First-principles data

2H-WSe2 in P63/mmc, interstitial Si by r²SCAN+rVV10 with HSE06 band edges (remark: a lower state may be missing) => charge-state transition level (2+/0) referenced to the VBM 0.76 eV, charge-state transition level (2+/0) under the CBM 0.74 eV
4H-silicon carbide, Pb_C, on the 2b site with 4 Si neighbours at a mean 1.88 Å by DD-RSH-CAM => shortest Pb–Si bond length, q = +3 2.34 Å, off-center displacement of Pb (charge state +3) 0.10 Å, shortest Pb–Si bond length, q = +2 2.35 Å, off-center displacement of Pb (charge state +2) 0.09 Å, shortest Pb–Si bond length, q = +1 2.32 Å, off-center displacement of Pb (charge state +1) 0.05 Å
Rh(CH2CHCHCH2)Cp adsorbed on Rh(211) precovered with 11.2 H per nm², 1.78 nm² cell by optB88-vdW//rev-vdW-DF2 (remark: the same calculation in rev-vdW-DF2 missed its lab check on clean surfaces; it binds differently on the clean surface) => E_ads − E_ads(clean surface), positive if weaker 1.12 eV
gas-phase reaction WF5(OMe) → WF5 + OMe by PBE0-D3(BJ) => W-L bond length in the reactant (L = leaving ligand, bound through O) 1.810 Å, summed Wiberg-Mayer bond order to the departing ligand 1.12, relaxed force constant of the bond that breaks 511 N/m, QTAIM charge of the leaving ligand in the reactant -0.38 e, electronic dissociation energy to unrelaxed fragments 495 kJ mol⁻¹
CHCHCHC(CH)CHC* + O* → CCHCHC(CH)CHC* + OH* on Ru(0001) by RPBE//rev-vdW-DF2 (remark: not checked against measurements) => reaction energy relative to isolated adsorbed species, without coadsorbate interactions 0.34 eV
methyl-functionalized amorphous SiO2 (model of SiOCH) with 2.8 Si-CH3/nm² and 1.4 OH/nm², reaction O-H* + Ru(tmm)(CO)3 → O-Ru(CO)3(tmm·H)* (Ru(tmm)(CO)3 = tricarbonyl(trimethylenemethane)ruthenium) at a full inhibitor layer of HCOOH (bound by HCOOH + OH* → CHO2* + H2O; 1.4 per nm²), less one molecule per cell,, 1.45 nm² cell, gas at 10 Pa by transition-state theory on ωB97M-V//r²SCAN+rVV10 (remark: not checked against measurements; one patch of a glass that a learned potential made; the slab may have a lower form; with estimated vibrations) => log10 of the rate constant from the adsorbed state in s⁻¹ at 250 °C -13.2
gas-phase dissociative electron attachment e⁻ + SnMe3(OPh) → SnMe2(OPh)⁻ + CH3 by PBE0-D3(BJ)//ωB97X-D3(BJ) (remark: not checked against measurements) => minimum energy thermochemically required for the reaction at 0 K 0.55 eV
CH2C(O)CHCHCH* → CH2C(O)CHCCH* + H* on Mo(110) by RPBE//rev-vdW-DF2 => activation barrier relative to the adsorbed reactant 0.60 eV
CH3COOH adsorbed on bare Cu(111), coverage 1.14 per nm², intact by rev-vdW-DF2 => shortest O_ads–Cu_surf bond distance 2.12 Å
WSi2 in I4/mmm, C11b structure, in tension along [110], other stresses relaxed by RPBE (remark: past the first instability in r2SCAN) => true tensile stress at 12.5% strain 33.3 GPa, true tensile stress at 15% strain 36.0 GPa, true tensile stress at 17.5% strain 37.8 GPa, true tensile stress at 20% strain 38.9 GPa, true tensile stress at 22.5% strain 39.2 GPa, true tensile stress at 25% strain 39.0 GPa
pair of neutral Nb and I atoms in vacuum, lowest electronic state found, spin-unrestricted by scalar-relativistic r²SCAN => 2M_S at R = 1.8 Å 4, 2M_S at R = 2 Å 4, 2M_S at R = 2.2 Å 4, 2M_S at R = 2.4 Å 4
initially bare β-Si3N4(10-10), after adsorbing 13.6 Cl per nm², removal of one surface atom as SiCl4(g), 1.32 nm² cell by rev-vdW-DF2//r²SCAN+rVV10 (remark: not checked against measurements; a rebuilt layer, which a real surface needn't reach; an upper bound) => energy cost of removal at the easiest site found, with any ligands abstracted from the surface 2.47 eV
substrate-free Hf0.5Zr0.5O2 film 8 cation layers thick, cut parallel to the (112) plane of the tetragonal P42/nmc crystal, indexed on a 3.6 × 3.6 × 5.2 Å cell, Hf and Zr in alternate planes, at +1.5% biaxial strain, bare by one-shot HSE06 on r²SCAN+rVV10 orbitals and geometries (remark: this method missed its lab check; it may have no barrier to the lower form; only metastable; the k-mesh can miss a band edge) => ionisation energy from the bulk band edge (mean of both faces) 7.84 eV
gas-phase dissociative ionization e⁻ + InCl3(NCMe) → InCl2(NCMe) + Cl⁺ + 2 e⁻, NCMe: acetonitrile by B2GP-PLYP-D3(BJ)//ωB97X-D3(BJ) (remark: not checked against measurements) => minimum energy thermochemically required for the reaction at 0 K 16.84 eV
gas-phase reaction Rh(tfac)3 + H2 → RhH(tfac)2 + Htfac, tfac: trifluoroacetylacetonato by ωB97M-V//PBE0-D3(BJ) (remark: not checked against measurements; oxidative addition wasn't searched) => one-step enthalpic barrier at 298 K, measured from the isolated reactants 148.1 kJ mol⁻¹, ΔG^‡ at 298 K, 1 bar for one step, referenced to isolated reactants 181 kJ mol⁻¹, ΔG^‡ at 500 K, 1 bar for one step, referenced to isolated reactants 203 kJ mol⁻¹, ΔG^‡ at 700 K, 1 bar for one step, referenced to isolated reactants 225 kJ mol⁻¹
gaseous AlF(C2H5)2 by HSE06-D3(BJ)//r²SCAN+rVV10 (remark: only r2SCAN+rVV10 has a lab check's verdict) => energy of dimerization per dimer, negative for a bound dimer -1.92 eV
cubic indium oxide, Au_i migration, path: the lowest for long-range travel, charge +3 by DFT-r2SCAN (remark: not checked against measurements) => Em 1.40 eV, migration volume (positive if pressure raises the barrier) 0.5 Å³, rate of change of the diffusion barrier with equibiaxial tensile strain in the (001) plane, lowest value over orientations -65 meV/%, strain derivative of the migration barrier for biaxial strain in the (001) plane (tensile positive), maximum over orientations 54 meV/%, smallest signed change in migration barrier per unit tensile strain over all orientations, uniaxial stress along [110] -44 meV/%, largest (most positive) strain coefficient of the migration energy among orientations, under uniaxial tension along [110] 81 meV/%
Hf-doped InGaZnO4 (R3m, 25% of Ga sites substituted, 3.1×10²¹ cm⁻³), crystal with Ga and Zn in separate layers, periodic array of neutral dopants, at the undoped r2SCAN lattice, no spin-orbit coupling by HSE06 on r²SCAN geometries (remark: this method missed its lab check) => computed dopant-induced band-gap change ΔEg between host-derived band edges -0.085 eV
vacuum-separated HfO2 (100) slab containing 6 cation planes and constructed from the non-centrosymmetric orthorhombic structure (space group Pca2_1), polar axis c, with 2 × (O replaced by NH) on each face per 25 Å² cell by HSE06 on r²SCAN+rVV10 geometries (remark: this method missed its lab check; sensitive to the arrangement of H; the k-mesh can miss a band edge) => ionisation energy from the bulk band edge (mean of both faces) 6.56 eV
the gas-phase dissociative electron attachment e⁻ + POI2 → PI2⁻ + O by CCSD(T)//ωB97X-D3(BJ) (remark: not checked against measurements) => minimum energy thermochemically required for the reaction at 0 K 2.71 eV
pair of neutral O and K atoms in vacuum, lowest electronic state found, classical scattering by the repulsive part of the potential, O striking K at rest, by laboratory energy by scalar-relativistic r²SCAN (remark: not checked against measurements) => nuclear stopping cross section at 141 eV 120 eV Å², nuclear stopping cross section at 423 eV 213 eV Å², nuclear stopping cross section at 1409 eV 317 eV Å², nuclear stopping cross section at 4228 eV 377 eV Å²
zinc oxide, N_O-V_Zn complex, charge +1, spin 1, about C1 symmetry, nucleus: O with 1 N at 1.24 Å, part of the defect, 1.24 Å from the atom with the most spin by DFT-HSE06 => principal component of A(¹⁷O) with the smallest absolute value 42.6 MHz, ¹⁷O A-tensor eigenvalue of intermediate magnitude -74.7 MHz, principal component of A(¹⁷O) with the largest absolute value -78.5 MHz, core contribution to the ¹⁷O Fermi contact term 65.3 MHz
H-atom loss on electron ionization of gaseous WH2F4 (products: WHF4⁺ + H + 2 e⁻) by r²SCAN-D4//ωB97X-D3(BJ) (remark: not checked against measurements) => minimum energy thermochemically required for the reaction at 0 K 10.93 eV
aqueous conversion of [Ru(NH2OH)(H2O)5]³⁺ (octahedral, doublet, ligand bound by 1 amine N, protonated at O on N) to [Ru(NH2OH)(H2O)5]³⁺ (octahedral, doublet, ligand bound by 1 O on N, protonated at amine N), ligand, in any protonation state: hydroxylamine by LC-ωPBE-D3(BJ)/SMD//B3LYP-D4 with no outer waters (remark: not checked against measurements) => standard-state Gibbs free energy change (25 °C) 3.8 kJ mol⁻¹